r2SCAN+rVV10 on rev-vdW-DF2 geometries predicts that an ordered monolayer of the thiol C12H26S (R-SH → RS* + H*, R = dodecyl, H* on a surface anion) on pristine (110) face of RuO2 (molecular coverage 5.1 nm⁻², 2 per periodic cell) (remark: not checked against measurements; r2SCAN+rVV10's magnetism here may be an artefact; a packing that reacted further is lower, so the layer may not last; without spin, though the layer may be magnetic) has a reaction energy per molecule relative to the uncoated surface and gas-phase molecules (negative = favorable) of -2.86 eV.
r2SCAN+rVV10 on rev-vdW-DF2 geometries gives an ordered monolayer of the thiol C7H8S (R-SH → RS* + H*, R = benzyl, H* on a surface anion) on uncoated rutile-phase SnO2(110) (molecular coverage 3.11 nm⁻², 2 per periodic cell) (remark: not checked against measurements; sensitive to the slab's thickness) a reaction energy per molecule relative to the uncoated surface and gas-phase molecules (negative = favorable) of -2.39 eV.
r2SCAN+rVV10 on rev-vdW-DF2 geometries gives an ordered monolayer of the amine C8H19N (R-NH2 → RNH2*, R = octyl) on (110) face of bare tantalum (molecular coverage 5.21 nm⁻², 2 per periodic cell) (remark: not checked against measurements) a reaction energy per molecule relative to the uncoated surface and gas-phase molecules (negative = favorable) of -1.57 eV and a substrate workfunction (WF) before SAM deposition of 5.00 eV.
BEEF-vdW on rev-vdW-DF2 geometries predicts that an ordered monolayer of the carboxylic acid C19H38O2 (R-COOH → RCOO* + H*, R = octadecyl, H* on a surface anion) on pristine (10-10) face of AlN (molecular coverage 3.24 nm⁻², 1 per periodic cell) (remark: not checked against measurements) has a reaction energy per molecule relative to the uncoated surface and gas-phase molecules (negative = favorable) of -5.56 eV.
r2SCAN+rVV10 on rev-vdW-DF2 geometries gives an ordered monolayer of the amine C12H27N (R-NH2 → RNH2*, R = dodecyl) on bare tetragonal SrTiO3(001), TiO2-ended (3.3 molecules per nm², 1 per cell) (remark: not checked against measurements) a reaction energy per molecule relative to the uncoated surface and gas-phase molecules (negative = favorable) of -2.20 eV.
rev-vdW-DF2 gives an ordered monolayer of the sulfonic acid C18H38O3S (R-SO3H → RSO3* + H*, R = octadecyl, H* on a surface anion) on bare monoclinic ZrO2(001) (3.73 molecules per nm², 1 per cell) (remark: not checked against measurements; the surface may rebuild to a lower form) a reaction energy per molecule relative to the uncoated surface and gas-phase molecules (negative = favorable) of -4.19 eV and an area-normalised energy of reaction between the uncoated substrate and the vapour (negative when exothermic) of -15.6 eV/nm².
optB88-vdW on rev-vdW-DF2 geometries predicts that an ordered monolayer of the thiol C6H5F9S (R-SH → RS* + ½ H2, R = 1H,1H,2H,2H-perfluorohexyl) on (100) face of bare copper (molecular coverage 3.16 nm⁻², 1 per periodic cell) (remark: not checked against measurements; without the metal adatoms that real thiolates bind) has a reaction energy per molecule relative to the uncoated surface and gas-phase molecules (negative = favorable) of -2.04 eV.
rev-vdW-DF2 predicts that an ordered monolayer of the carboxylic acid C11H5F17O2 (R-COOH → RCOO* + H*, R = 1H,1H,2H,2H-perfluorodecyl, H* on a surface anion) on bare MgO(100) (2.84 molecules per nm², 1 per cell) (remark: not checked against measurements) has a reaction energy per molecule relative to the uncoated surface and gas-phase molecules (negative = favorable) of -1.98 eV and an area-normalised energy of reaction between the uncoated substrate and the vapour (negative when exothermic) of -5.6 eV/nm².
BEEF-vdW on rev-vdW-DF2 geometries predicts that an ordered monolayer of the thiol C11H25NS (R-SH → RS* + ½ H2, R = 11-aminoundecyl) on (111) face of bare platinum (molecular coverage 3.75 nm⁻², 1 per periodic cell) (remark: not checked against measurements) has a reaction energy per molecule relative to the uncoated surface and gas-phase molecules (negative = favorable) of -1.93 eV and a substrate workfunction (WF) before SAM deposition of 5.91 eV.
optB88-vdW on rev-vdW-DF2 geometries gives an ordered monolayer of the phosphonic acid C8H19O3P (R-PO(OH)2 → RPO3H* + H*, R = octyl, H* on a surface anion) on pristine (10-10) face of GaN (molecular coverage 3.04 nm⁻², 1 per periodic cell) (remark: not checked against measurements; protons moved, so the layer isn't quite the equation's product) a reaction energy per molecule relative to the uncoated surface and gas-phase molecules (negative = favorable) of -6.11 eV.
rev-vdW-DF2 gives an ordered monolayer of the carboxylic acid C5H10O2 (R-COOH → RCOO* + H*, R = butyl, H* on a surface anion) on uncoated rutile-phase GeO2(110) (molecular coverage 3.74 nm⁻², 2 per periodic cell) (remark: not checked against measurements; sensitive to the slab's thickness) a reaction energy per molecule relative to the uncoated surface and gas-phase molecules (negative = favorable) of -2.18 eV and an area-normalised energy of reaction between the uncoated substrate and the vapour (negative when exothermic) of -8.1 eV/nm².
BEEF-vdW on rev-vdW-DF2 geometries gives an ordered monolayer of the carboxylic acid C7H6O2 (R-COOH → RCOO* + ½ H2, R = phenyl) on bare CoSi2(111), ending in a Si-Co-Si trilayer (molecular coverage 4.1 nm⁻², 2 per periodic cell) (remark: not checked against measurements) a reaction energy per molecule relative to the uncoated surface and gas-phase molecules (negative = favorable) of -1.45 eV and a substrate workfunction (WF) before SAM deposition of 5.37 eV.